Calculated properties

Compound & Space group & Case & Functional & Remark & Result \\
\hline
SnCrS$_{2}$ & #13 & - & r2SCAN & - & largest atomic magnetic moment 2.62 μ_B; J$_{s}$ 0.00 T; magnitude of the spin polarisation P at the Fermi energy 0.00 %; ferromagnetic stabilization energy relative to the lowest competing magnetic order -7 meV per magnetic atom \\
Sn$_{3}$Fe$_{8}$Ti$_{4}$Sb & #221 & double counting: fixed, bands: r2scan, kelvin: 600 & r2SCAN+DMFT at 600 K with a fixed double counting & - & magnetic-ion character at the poorer band edge in DMFT, set to 0 if gapless or if a wide band determines the gap 0.00 % \\
FeLi$_{2}$F$_{4}$ & #139 & - & r2SCAN+U & the magnetic order is undecided & net magnetization 0.00 μB per atom \\
ZrCu$_{2}$O$_{4}$ & #2 & - & r2SCAN & - & calculated density 5.26 g/cm3; formation energy with respect to competing phases 209 meV per atom; E$_{coh}$ per atom 5.38 eV per atom \\
MnBaF$_{6}$ & #166 & - & r2SCAN+U & the magnetic order is undecided & net magnetization 0.38 μB per atom \\
TcSnSr$_{2}$O$_{6}$ & #14 & - & HSE06 & - & net magnetization 0.00 μB per atom \\
Mn$_{3}$Zr$_{2}$Hf$_{2}$ & #191 & - & r2SCAN & - & calculated density 8.94 g/cm3; formation energy with respect to competing phases 67 meV per atom; E$_{coh}$ per atom 4.89 eV per atom; density of states at the Fermi energy 0.90 per eV per atom \\
AlFeTi & #107 & - & r2SCAN & - & calculated density 5.16 g/cm3; formation energy with respect to competing phases 79 meV per atom; E$_{coh}$ per atom 4.60 eV per atom; density of states at the Fermi energy 0.44 per eV per atom \\
Ti$_{3}$SiO$_{6}$ & #29 & - & r2SCAN+U & - & formation energy with respect to competing phases 24 meV per atom \\
Pt$_{2}$SeS & #115 & - & HSE06 & - & calculated band gap 1.43 eV \\
Rh$_{2}$FeCuO$_{5}$ & #187 & - & r2SCAN+U+rVV10, by a search for non-collinear orders & - & total magnetization from a noncollinear calculation 0.00 μB per formula unit \\
antiperovskite Co$_{3}$MgC(100) surface & #221 & - & PBEsol & - & specific surface energy 2.29 J m-2 \\